First-principles data

| compound | space group | system | method | remark | result |
|---|---|---|---|---|---|
| Pb5Sn2Se2Te5 | Cm | Al substituting for Sn (next to 3 Se and 3 Te), 1 in 6 | HSE06 | - | calculated width of the largest electronic gap close to E<sub>F</sub> 0.759 eV; calculated energy separation between the highest filled and lowest empty states 0.000 eV |
| Al<sub>4</sub>PAsSb<sub>2</sub> | P3m1 | (11-20) face, 10.3 Å thick film | HSE06 | - | calculated E<sub>g</sub> (direct) 1.801 eV |
| Ba<sub>4</sub>InO | - | (001)-oriented film, around 9 Å in thickness, indices relative to the ordered structure's axes | HSE06 | - | calculated E<sub>gap</sub> 0.00 eV |
| Hf3ZrBi2As2 | P3m1 | - | PET-OMat-S (machine-learned potential) | - | Hill-averaged shear modulus G<sub>H</sub> 49.26 GPa; Hill-averaged Young's modulus 127.5 GPa; c<sub>11</sub> 142.7 GPa; c<sub>12</sub> 77.78 GPa; c<sub>13</sub> 80.72 GPa; c<sub>33</sub> 166.6 GPa |
| MgInCl3 | Pm-3m | Br substituting for Cl, 1 in 24 | DD-r²SCANH | doubtful: the cell's symmetry or starting geometry may have kept it from a lower structure | calculated width of the largest electronic gap close to E<sub>F</sub> 5.255 eV; calculated energy separation between the highest filled and lowest empty states 5.255 eV |
| Ca<sub>2</sub>PtAu | Amm2 | - | HSE06 | - | density of states within about 0.4 eV of the Fermi energy 0.321 states/eV per atom |
| VCo7 | P-6m2 | - | PBEsol | doubtful | density of states within about 0.4 eV of the Fermi energy 1.102 states/eV per atom; spin polarisation near the Fermi level -23.99 %; maximum site-projected spin moment 1.492 Bohr magnetons |
| MgSc<sub>3</sub>Au<sub>2</sub> | Pmc2<sub>1</sub> | V<sub>Au</sub>[0] center (next to 4 Mg and 5 Sc), 24-atom cell, μ<sub>i</sub> = μ<sub>i</sub>(pure element) | PET-OMAD-S (machine-learned potential) | - | ΔE<sub>f</sub> 2.44 eV |
| Sr<sub>8</sub>Ca | I4/mmm | (110) face, 17.6 Å thick film | r²SCAN+rVV10 | - | density of states within about 0.2 eV of the Fermi energy 1.244 states/eV per atom |
| Sn4PtS8Se2 | P3m1 | Bi substituting for Se (next to 3 Pt), 1 in 6 | PET-MAD-S 1.6+D3(BJ) (machine-learned potential) | - | substitutional energy 0.54 eV |
| ordered InAs<sub>0.25</sub>Sb<sub>0.75</sub> | P-1 | In<sub>Sb</sub>[0] center (site 2 of 2), 32-atom cell, μ<sub>i</sub> = μ<sub>i</sub>(pure element) | HSE06 | doubtful: it includes the strain energy of another functional's geometry | ΔE<sub>f</sub> -0.18 eV |
| CoAu2CuSn4 | P3m1 | - | r²SCAN+rVV10 | - | density of states within about 0.2 eV of the Fermi energy 0.406 states/eV per atom |
| Th2S3-type titanium sesquioxide | - | Pb<sub>Ti</sub> center (site 2 of 2), sublattice concentration 1/16 | optB88-vdW | - | total spin magnetic moment of the cell 0.058 Bohr magnetons; maximum site-projected spin moment 0.020 Bohr magnetons |
| AlSiO<sub>3</sub> | P-31m | - | HSE06 | - | ρ 3.192 g/cc; ⟨d<sub>NN</sub>⟩ 1.706 Å; unit-cell edge length a 4.709 Å; cell length c 5.583 Å; average bond length from Si to its 3 closest atoms 1.659 Å |
| Ba<sub>3</sub>Pt<sub>7</sub>Cu<sub>2</sub> | R-3m | Pt<sub>Cu</sub>[0] center, 36-atom cell, μ<sub>i</sub> = μ<sub>i</sub>(pure element) | PBEsol | - | ΔE<sub>f</sub> 0.05 eV |
| NbAu4 | I4/m | - | OFR2 | - | density of states within about 0.2 eV of the Fermi energy 0.891 states/eV per atom |
| GaAlSeS | P-3m1 | sheet, 1 layer | HSE06+D3 | - | calculated E<sub>g</sub> (direct) 3.670 eV |
| TaNi2Te2 | Pnma | - | HSE06+D3(BJ) | - | density of states within about 0.4 eV of the Fermi energy 0.345 states/eV per atom |
| PtCuTe<sub>4</sub> | P2/m | - | r2SCAN | - | unit-cell edge length a 5.312 Å; unit-cell parameter b 3.991 Å; cell length c 7.138 Å |
| Na<sub>3</sub>NbSe<sub>4</sub> | I-43m | - | TASK | - | calculated E<sub>gap</sub> 2.10 eV |
| ZnSiO3 | Pnc2 | (010) surface, 3.6 Å film | HSE06 | - | calculated E<sub>gap</sub> 4.06 eV |
| Rb<sub>2</sub>TiF<sub>5</sub> | P4/mmm | Ru<sub>Ti</sub> center, sublattice concentration 1/4 | PET-OMat-S (machine-learned potential) | - | substitutional energy 6.15 eV |
| Rb2AgBiCl6 | I4/m | O substituting for Cl (4-fold site), 1 in 18 | HSE06 | doubtful: it includes the strain energy of another functional's geometry | substitutional energy 2.10 eV |
| Ca<sub>2</sub>LaCu | P4mm | (110) face, 5.1 Å thick film | HISS+SOC | - | density of states within about 0.2 eV of the Fermi energy 0.665 states/eV per atom |